Computed values

crystal & symmetry & case & method & remark & result \\
\hline
dissociation of adsorbed Ti(NH3)Br3 into adsorbed Ti(NH2)Br3 and H on the N/Ti-terminated TiN(100) surface & - & - & RPBE//rev-vdW-DF2 & - & intrinsic activation energy of the surface step, from the adsorbed reactant 0.61 eV \\
bixbyite diindium trioxide & Ia-3 & substitutional Sn impurity at the In site (Sn_In), In site with S6 symmetry, charge state +1 & r²SCAN & - & Sn self-force constant along the softest principal axis 17.7 eV/Å²; Sn self-force constant in the principal direction of intermediate stiffness 27.2 eV/Å²; maximum principal value of the onsite force-constant tensor Φii of the tin atom 27.2 eV/Å² \\
amorphous InGaZnO4 (cooled at 270 K/ps) & - & O atom (bonded to 3 Ga at 1.86 to 1.91 Å), defect-free, quenched sample 2 & r2SCAN with semicore states & such values missed their lab check; a learned potential made the glass & NQCC C_Q for ¹⁷O 5.31 MHz \\
SiHI3 on Si-terminated TiSi(210) (b < c < a setting) & - & - & optB88-vdW//rev-vdW-DF2 & the same calculation in rev-vdW-DF2 missed its lab check; an adsorbate has partly split; some starts fell apart, so it may be short-lived & Ead (negative = bound) -2.19 eV; E_form (ref. HI(g), SiH4(g), H2(g)) -4.26 eV \\